Calculations on the reaction SiH3Cl(g) → SiH3* + Cl* (dissociative adsorption) at the two atoms of one dimer (bare Ge and bare Ge) on otherwise H-covered Ge(001)-2×1 (2.56 nm² cell) with r2SCAN+rVV10 yield a d(Si–Ge) at the TS (bond formed) of 2.82 Å, a d(Cl–Ge) at the TS (bond formed) of 2.44 Å, a R(Si-Cl) in the transition-state geometry, bond broken of 2.30 Å and a lower bound on the imaginary vibrational wavenumber of the transition state of 158 cm⁻¹.
With harmonic transition-state theory on r2SCAN+rVV10//rev-vdW-DF2, we obtain for SiH2F* → SiHF* + H* on the Si-terminated Mo5Si3(110) surface (remark: the same calculation in rev-vdW-DF2 missed its lab check on barriers; the barrier may be too low, as DFT didn't follow the whole path) a log10 k_fwd (s⁻¹) at 200 °C of 6.6, a log10 k_fwd (s⁻¹) at 300 °C of 7.7, a log10 k_fwd (s⁻¹) at 400 °C of 8.5 and a common logarithm of the rate constant of the back reaction in s⁻¹ per site, at 300 °C and unit coverages of 7.1.
With PBE0-D3(BJ), we obtain for the gas-phase reaction W(NtBu)2I2 → W(NtBu)2I + I an enthalpy of bond dissociation at 298 K of 316.1 kJ/mol and a ΔS(298 K, 1 bar) for the reaction of 154 J/(mol K).
Calculations on the reaction Ru(EtCp)2* → Ru(cyclo[C(CHCH3)CHCHCHCH])(EtCp)* + H* on Al-terminated RuAl(100) with rev-vdW-DF2 yield a d(C–H) at the transition state for the bond being cleaved of 1.54 Å, a ν_imag of the transition state (magnitude, slab frozen) of 1290 cm⁻¹, a net Bader charge of the adsorbate at the transition state of -0.70 e and a ZPE correction to Ea,fwd of -0.18 eV.
With HSE06, we obtain for the point defect W_i in monoclinic HfO2 (charge -3, spin 1/2, about C1 symmetry, nucleus: O with 3 Hf at 2.01 to 2.15 Å, 3.14 Å from the atom with the most spin) (remark: this charge is never the stable one) a site-projected net spin of p character (PAW sphere) of 0.025 electrons.
With r2SCAN+rVV10, we obtain for a wurtzite Al0.67Sc0.33N(0001) thin-film capacitor with its top and bottom Pt(111) electrodes shorted together (8 cation planes thick, ordered alloy with zigzag chains of the rarer cation, fcc Pt strained to fit the film, abrupt single-domain model, with 1/3 H added for each outermost cation at its top interface, polarized away from the top interface) (remark: not checked against measurements; includes any change in the interface's reconstruction) an energy change from the stoichiometric interface (relative to H2 at 0 K, uncorrected) of -0.55 eV per H added.
With scalar-relativistic MP2, we obtain for the molybdenum–ruthenium neutral-atom pair in isolation (lowest-energy spin-unrestricted solution found) (remark: less sure, as one determinant describes the pair poorly; unlike r2SCAN's) a number of spin-up minus spin-down electrons with the atoms 1.1 Å apart of 2, a number of spin-up minus spin-down electrons with the atoms 1.6 Å apart of 0.00 and a number of spin-up minus spin-down electrons with the atoms 1.8 Å apart of 0.00.
With PBE0-D3(BJ)//ωB97X-D3(BJ), we obtain for gaseous WH2⁻ (sextet, anion of: tungsten dihydride) an electronic energy gap (quartet minus sextet) of 0.32 eV.
With DD-r2SCAN, we obtain for Si-site vanadium in 4H-SiC [P63mc] (k configuration on the Si sublattice, M(q = +1) = 0 μ_B, M(q = 0) = 1 μ_B) (remark: such values missed their lab check) a 0 K emission peak width (FWHM) for capture of a CBM electron by the +1 charge state of 0.43 eV and an emission FWHM at 0 K for hole capture in charge state 0 of 0.42 eV.
With HSE06-D3(BJ)//r2SCAN+rVV10, we obtain for the reaction Mg(HCOO)* + F* → Mg vacancy + MgF(HCOO)(g) at a top Mg atom (originally bonded to 5 F) on (110) MgF2 surface (cell area 1.58 nm²) (remark: not checked against measurements) a desorption energy of the etching product of 5.87 eV.
With rev-vdW-DF2//r2SCAN+rVV10, we obtain for HfCl4 adsorbed on a full inhibitor layer of methanesulfonic acid (bound by MeSO3H → CH3SO3* + ½ H2; 5.7 per nm²), less one molecule per cell, on pristine Ru(0001) (supercell area of 1.57 nm²) (remark: not checked against measurements; a better pose may have been missed; the inhibitors move aside, over an unknown barrier) a molecular E_ads, negative for exothermic adsorption of -1.36 eV.
Calculations on regular Zn-O bonding site near the all-amorphous interface of HfO2 on InGaZn4O7 (0.2 Å into the amorphous HfO2 from interface 1, total charge 0, reaction: Zn-O + H2 → Zn-H + H-O) with r2SCAN+rVV10 (remark: one path at one site in one model; an end point may not be fully relaxed; not checked against measurements) yield a reverse energy barrier of 0.99 eV.
Calculations on vacancy-mediated Ru diffusion in VN [P-6m2] (N-substitutional, in a pair with V_N, rich limits at Δμi = 0 or zero vacancy formation energy, whichever is reached first, without other compounds) with RPBE on r2SCAN geometries (remark: the same calculation in r2SCAN missed its lab check; an upper bound; a lower path may be missing; diffusion in real samples may be far faster) yield a V-rich activation energy for diffusion via equilibrium vacancies of 2.99 eV and a N-rich activation energy for diffusion via equilibrium vacancies of 4.94 eV.
With r2SCAN, we obtain for Mn substituting for Sc at the Σ5 (310)[001] symmetric tilt grain boundary in L12 Al3Sc (most stable site, one solute atom per 1.06 nm²) a nearest Al neighbour distance from the Mn solute of 2.76 Å, a nearest Sc neighbour distance from the Mn solute of 3.45 Å, an atomic magnetic moment of the Mn solute, Hirshfeld partitioning of 3.52 Bohr magnetons and a V_Voronoi of the Mn solute of 17.0 Å3.
With dielectric-dependent range-separated hybrid r2SCAN, we obtain for substitutional Ni on the N site (Ni_N) in freestanding monolayer h-BN (remark: such values missed their lab check) a charge-state transition level (+/0) referenced to the VBM of 3.36 eV, an ε(+1/0) − E_vac of -4.48 eV, a charge-state transition level (0/-) referenced to the VBM of 6.30 eV and an ε(0/-1) − E_vac of -1.54 eV.
With r2SCAN, we obtain for AlN [P63mc] (wurtzite phase, tensile loading along [0001] at a fixed pressure of −2 GPa, remaining stresses relaxed, stress and strain measured from the hydrostatically loaded crystal) a frequency of the softest non-translational phonon mode in a small supercell under 15% tensile strain (negative values denote imaginary modes) of 4.66 THz.